DFT results

Within LDA on r2SCAN+rVV10 geometries, a free-standing (111) film of 5 cation layers cut from polar orthorhombic (Pca21) ZrO2 (polar axis c, with 2 × (OH⁻ added on the positive face and H⁺ added on the negative face) per 46 Å² cell) (remark: not checked against measurements) is found to have a polymorph energy of the bulk from which the slab was cut, measured from the monoclinic (P21/c) bulk of 40.1 meV per cation.
Within PBEsol on r2SCAN+rVV10 geometries, a free-standing Hf0.5Zr0.5O2 slab (parent phase: tetragonal P42/nmc, orientation: (100), cation layers: 8) (indices based on a 3.6 × 3.6 × 5.2 Å unit cell, alternating Hf/Zr layers, 1 NH substituted for O per 37 Å² on each side) (remark: not checked against measurements) is found to have a polymorph energy of the bulk from which the slab was cut, measured from the monoclinic (P21/c) bulk of 106.7 meV per cation.